Task: estimate the r²SCAN, of the electrons alone result for AuGaO3 (Pmma).
Answer: birefringence δ 0.729 and refractive index 2.362